{"formula": "clean Ru(0001)", "case": "surface Ru atom (bonded to 9 Ru, and to C and Cr of the adsorbate; level with the adsorbate-free surface's top heavy atom) beside reacted Cr(CO)6 (split into C4CrO4 (on Ru) and 2 × CO (on Ru)), surface concentration Γ = 0.99 nm⁻²", "xc": "PBEsol ΔSCF on r2SCAN+rVV10 geometries", "remark": "its lab check passed, but had no case like this; other products may be lower", "Ru 3d5/2 BE (vs. EF, one-point calibration to experiment) [eV]": 279.85, "Ru 3d5/2 chemical shift referenced to the substrate's own Ru 3d5/2 line [eV]": -0.14}
{"formula": "bare (110) face of RuAl", "case": "surface Ru atom (bonded to 2 H, 6 Al and 4 Ru; 0.1 Å above the adsorbate-free surface's top heavy atom) beside reacted CoCp2 (split into C10H8Co (on Ru) and 2 × H (on Ru)), surface concentration Γ = 1.00 nm⁻²", "xc": "PBEsol ΔSCF on r2SCAN+rVV10 geometries", "remark": "its lab check passed, but had no case like this; its calibration, in a metal, may not carry over; other products may be lower", "Ru 3d5/2 BE (vs. EF, one-point calibration to experiment) [eV]": 278.83}